When PdTi₄ (space group I4/mmm, #139) is calculated with r²SCAN (remark: without LO-TO splitting), the highest-frequency Γ mode without LO–TO splitting is 293 1/cm. We ran LDA on CdSc₂ (space group Cmcm, #63) (in the unit cell of Sc₂Zn) and found that its density of electronic states g(E) within roughly 0.2 eV on either side of the Fermi level is 1.160 states/eV per atom. When Al₂CdZnCl₈ (space group P1, #1) is calculated with rVV10, the ΔH_f is -1.49 eV/atom. When Zn₂CdCs₂O₄ (space group C2/m, #12) is calculated with MACE-MPA-0+D3(BJ) (machine-learned potential), the ΔH_f is -1.41 eV/atom. We ran GGA-PBEsol on Al₃Ga₅Sb₄As₄ (space group Amm2, #38) (remark: without LO-TO splitting) and found that its highest-frequency Γ mode without LO–TO splitting is 341 1/cm. We ran r²SCAN on Ga₆Co₃Ru₂Fe (space group C2/m, #12) and found that its mean interatomic distance between iron and its 8 nearest neighbouring atoms is 2.494 Å and its mean interatomic distance between ruthenium and its 8 nearest neighbouring atoms is 2.529 Å. We ran HSE on Al₅InAsSb₅ (space group P3m1, #156) (+3% equibiaxial strain in (112̄0)) (remark: without LO-TO splitting) and found that its highest-frequency Γ mode without LO–TO splitting is 341 1/cm. When Y2InGe (space group Amm2) is calculated with HSE (remark: doubtful: it includes the strain energy of another functional's geometry), the ΔH_f is -0.80 eV/atom. When AuCs₂Cl (space group Cmcm, #63) (+1.2% equibiaxial strain in (001)) is calculated with r²SCAN, the calculated E_g (direct) is 0.901 eV. We ran HSE on Mg₃BN₃ (space group P4/mmm, #123) (+3.6% shear deformation between [110] and [001]) and found that its calculated energy band gap is 1.32 eV. When GaMg₂Si (space group Amm2, #38) is calculated with r²SCAN, the bulk resistivity at room temperature is 9.4 micro-ohm cm. We ran PBEsol+D3(BJ) on Mg₇CaSe₈ (space group F4̄3m, #216) and found that its electron effective mass is 0.20 m_0.